Simulation summary

According to r²SCAN, an In atom (bonded to 5 O; 2.57 Å from the defect) at interstitial H (charge +1; as a hydroxyl; nearest metals In at 2.6 Å, Ga at 2.7 Å, Zn at 2.7 Å, Zn at 2.8 Å and Ga at 3.0 Å) in non-crystalline InGaZnO4 (remark: such values missed their lab check, which had only other elements; a learned potential made the glass) has a ¹¹⁵In quadrupolar coupling constant C_Q of -235 MHz and an EFG asymmetry parameter η of 0.66. At the transition-state theory on rev-vdW-DF2//r²SCAN+rVV10 level, the reaction O-H* + HfCl4 → O-HfCl3* + HCl at a full inhibitor layer of bis(dimethylamino)dimethylsilane (bound by SiMe2(NMe2)2 + H* → SiC4H12N* + C2H7N; 2.3 per nm²), less one molecule per cell, on hydroxylated m-ZrO2(-111) with 4.5 × 10¹⁴ bridging OH/cm² (in-plane cell area 1.33 nm², pressure of the gas 10 Pa) (remark: not checked against measurements; with estimated vibrations) shows an Arrhenius activation energy Ea with the adsorbed state as initial state, T = 250 °C of 1.01 eV, a base-10 logarithm of the unimolecular rate constant from the adsorbed state in s⁻¹ at 250 °C of 3.4, a log10 of the rate constant of the reverse reaction in s⁻¹ at 250 °C of 7.6, an EA (Arrhenius) for volatile product desorption at 250 °C of 0.27 eV, a decadic logarithm of the rate constant for release of the gaseous product from the surface in s⁻¹ at 250 °C of 12.6 and a log10 γ (γ = reaction probability per collision) at 250 °C of 0.0. At the rev-vdW-DF2 level, the bond scission of adsorbed HCOO that gives HCO* and O* on cobalt (0001) shows an O-C bond length in the transition state (breaking bond) of 1.80 Å, a magnitude of the TS imaginary frequency with the slab atoms held fixed of 336 cm^-1, a transition-state net Bader charge of the adsorbate of -1.08 e and a ZPE correction to the forward barrier of -0.07 eV. According to ωB97M-V/SMD//B3LYP-D4, the aqueous cleavage of the Ge-Si bond of Ge(OSiH3)3-SiH3 (a cluster model of SiGe under its native oxide) by OH⁻ (3 further explicit waters, etchant at 1 mol/L, associative path) (remark: this method missed its lab check) has a relative electronic energy of the product complex (separated reactants set to zero) of -124.2 kJ mol⁻¹. At the rev-vdW-DF2//r²SCAN+rVV10 level, XeF2/a-SiO2 (dried surface, strained exposed Si, 1.4 free OH nm⁻²) (coverage 0.69 per nm², reacted: split into XeF (on O) and F (on Si), 1 Xe-F bond opened) (remark: the same calculation in r2SCAN+rVV10 missed its lab check; one small patch, and a learned potential made the glass; the surface is metastable, as it has a lower form; other products may be lower) shows a reactive adsorption energy E_ads vs. gas-phase adsorbate (more negative = stronger binding) of -2.98 eV. According to B2GP-PLYP-D3(BJ)//ωB97X-D3(BJ), the gas-phase dissociative electron attachment e⁻ + AsH(SiH3) → AsH⁻ + SiH3 (remark: not checked against measurements) has a reaction threshold energy from thermochemistry at 0 K of 1.59 eV. At the binary-encounter-Bethe (BEB) theory on Hartree-Fock orbitals with an ωB97M-V threshold level, gaseous LuCl (name: lutetium monochloride) (remark: not checked against measurements; Hartree-Fock's electronic state may differ from DFT's) shows a peak value of the total electron ionisation cross-section Q_ion of 8.21 Å² and an electron impact energy at maximum σ_ion of 60 eV. According to ωB97M-V//ωB97X-D3(BJ), the gas-phase ion-pair dissociation e⁻ + IF4 → IF3⁺ + F⁻ + e⁻ (remark: not checked against measurements) has a reaction threshold energy from thermochemistry at 0 K of 9.58 eV. At the RPBE//rev-vdW-DF2 level, the surface step Ir(CH2CHCH2)* + O* → Ir* + CH2CH(CH2)O* on an Ir(211) surface (remark: the saddle is only one stage's, and another may be higher; DFT didn't follow the whole path) shows an activation barrier from reactants adsorbed at infinite separation of 2.68 eV. According to PBEsol on rescaled r²SCAN geometries, a free-standing 0.96 nm diameter [110] nanowire of Rh (space group Fm-3m) (14 atoms per repeat) (remark: functionals differ widely on its moments) has a N(EF) of 1.83 states/(eV atom). According to HSE06+D3(BJ), an O vacancy near the a-HfO2/monolayer-WSe2 interface (within a-HfO2, 5.0 Å beyond interface 2, first shell of 3 Hf) (remark: one site in one model; shallow levels aren't counted; the defect moves or rebonds away from this site; a lower structure may be missing) has an energetically favored charge state across the whole bandgap of monolayer (ML) WSe2 of 2 e. According to HSE06, a carbon interstitial neighboring gold at a substitutional site in elemental silicon (Si) (charge -2, spin 1/2, about Cs symmetry, nucleus: Si with 4 Si at 2.30 to 2.36 Å, 3.35 Å from the atom with the most spin, mean of 2 alike) (remark: the isotropic part lacks core polarization) has a ²⁹Si isotropic hyperfine coupling constant of -47.3 MHz and a b(²⁹Si) (A∥ = a + 2b) of -5.98 MHz. At the ωB97M-V//r²SCAN+rVV10 level, the reaction [C4H8O]* + Mo(CO)6 → [C4H8O]Mo(CO)5* + CO at a full inhibitor layer of butanal (bound by butanal → C4H8O*; 0.9 per nm²) on a-Si3N4 with 4.3 NH2/nm² and 4.3 NH/nm² (1.16 nm² periodic slab model) (remark: not checked against measurements; its edge-sharing tetrahedra may be unusually reactive; one patch of a glass that a learned potential made; the slab has a lower form) shows a reaction energy from the separated reactants to the adsorbed products of 1.28 eV. At the ωB97M-V//ωB97X-D3(BJ) level, dissociative ionization of gaseous SiF(NCO) into Si(NCO) + F⁺ + 2 e⁻ by electron impact (remark: not checked against measurements) shows a reaction threshold energy from thermochemistry at 0 K of 23.82 eV. At the one-shot HSE06 on r²SCAN+rVV10 orbitals and geometries level, a free-standing (111) slab of nonpolar orthorhombic (Pbcn) HfO2 with 5 cation layers (reference cell for hkl: 4.9 × 5.7 × 5.2 Å, adsorbate loading per face: 2 H2O per 48 Å²) (remark: not checked against measurements) shows an energy with respect to the bulk monoclinic (P21/c) phase and isolated H2O at 0 K of 139.3 meV per cation and an E(parent bulk) − E(monoclinic P21/c bulk) of 65.4 meV per cation. At the r²SCAN level, potassium interstitial in amorphous Ga2O3 (total cell charge +1, mean over cells of the lowest-energy site) (remark: this method missed its lab check; a learned potential made the glass) shows a NN distance around K of 2.54 Å.